DFT results

With r2SCAN with HSE06 band edges, we obtain for a sulfur antisite on the selenium site in Cu2 S3 Se1 Sn1 Zn1 (#1) (in the growth limit that most favours this defect) an energy of formation for net charge 0 with the electron chemical potential at the VBM of -0.03 eV and an energy of formation for net charge -1 with the electron chemical potential at the VBM of 1.80 eV.
With r2SCAN with HSE06 band edges, we obtain for oxygen at the arsenic position in As4 Be2 Ge1 Sn1 (#82) (in the growth limit that most favours this defect) an energy of formation for net charge +1 with the electron chemical potential at the VBM of 3.52 eV, an energy of formation for net charge 0 with the electron chemical potential at the VBM of 3.61 eV, an energy of formation for net charge -1 with the electron chemical potential at the VBM of 3.94 eV, an energy of formation for net charge -2 with the electron chemical potential at the VBM of 4.99 eV and an energy of formation for net charge -3 with the electron chemical potential at the VBM of 6.32 eV.
Calculations on fluorine at the oxygen position in vanadium pentoxide (#12) (Wyckoff position 4i (0.15, 0, 0.48), chemical potentials set by the decomposition products) with r2SCAN+rVV10 with HSE06 band edges (remark: further charges may be stable) yield an energy of formation for net charge +1 with the electron chemical potential at the VBM of -1.99 eV and an energy of formation for net charge 0 with the electron chemical potential at the VBM of 0.63 eV.
Calculations on an aluminum vacancy defect in Al1 Pd2 Sb1 Ti2 (#122) (in the growth limit that most favours this defect) with r2SCAN with HSE06 band edges yield an energy of formation for net charge +3 with the electron chemical potential at the VBM of 1.69 eV, an energy of formation for net charge +2 with the electron chemical potential at the VBM of 1.94 eV, an energy of formation for net charge +1 with the electron chemical potential at the VBM of 2.25 eV, an energy of formation for net charge 0 with the electron chemical potential at the VBM of 2.68 eV, an energy of formation for net charge -1 with the electron chemical potential at the VBM of 3.47 eV and an energy of formation for net charge -2 with the electron chemical potential at the VBM of 4.36 eV.
Calculations on a magnesium antisite on the tin site in Cu2 Mg1 Sn1 Te4 (#82) (in the growth limit that most favours this defect) with r2SCAN+rVV10 with HSE06 band edges (remark: further charges may be stable) yield an energy of formation for net charge -1 with the electron chemical potential at the VBM of 1.62 eV and an energy of formation for net charge -2 with the electron chemical potential at the VBM of 1.82 eV.
Calculations on an aluminum antisite on the tantalum site in aluminum tantalate (#109) (in the growth limit that most favours this defect) with r2SCAN with HSE06 band edges (remark: further charges may be stable) yield an energy of formation for net charge -1 with the electron chemical potential at the VBM of 3.26 eV and an energy of formation for net charge -2 with the electron chemical potential at the VBM of 4.97 eV.
With r2SCAN with HSE06 band edges, we obtain for an oxygen vacancy defect in bismuth pyrotitanate (#12) (Wyckoff position 8j (0.23, 0.33, 0.74), chemical potential limit giving the lowest defect formation energy) (remark: further charges may be stable) an energy of formation for net charge +2 with the electron chemical potential at the VBM of -3.39 eV, an energy of formation for net charge 0 with the electron chemical potential at the VBM of 2.38 eV, an energy of formation for net charge -1 with the electron chemical potential at the VBM of 5.66 eV and an energy of formation for net charge -2 with the electron chemical potential at the VBM of 9.19 eV.
Calculations on tin at the bismuth position in Bi1 In1 S3 (#11) (in the growth limit that most favours this defect) with r2SCAN+rVV10 with HSE06 band edges (remark: further charges may be stable) yield an energy of formation for net charge +1 with the electron chemical potential at the VBM of -0.76 eV, an energy of formation for net charge 0 with the electron chemical potential at the VBM of 0.48 eV and an energy of formation for net charge -1 with the electron chemical potential at the VBM of 1.52 eV.